We ran PBEsol on HSE06 geometries on the Sr_Hf–Nb_Hf complex in m-HfO2 (charge 0, spin 1/2, about C1 symmetry, nucleus: Hf with 7 O at 1.97 to 2.41 Å, 2.09 Å from the atom with the most spin) (remark: this charge is never the stable one; the isotropic part lacks core polarization) and found that its Hf-177 isotropic HFCC is -16.4 MHz and its ¹⁷⁷Hf dipolar HFC A_dip (A∥ = A_iso + 2A_dip) is -0.93 MHz.